crystal, case, method, remark, binding energy per atom relative to isolated adatoms (positive = bound) [eV], E_(N−1) + E1 − EN (adsorbed clusters and isolated adatom) [eV], per-atom energy with the bulk metal as zero [eV], energy released per atom on forming the adsorbed cluster from free gas-phase atoms (positive if exothermic) [eV]
"palladium cluster containing 3 atoms, supported on aluminum(111)", "minimum-energy configuration found, non-reacted with the surface", PBEsol, the same calculation in r2SCAN+rVV10 missed its lab check, 0.17, 0.32, -0.40, 4.84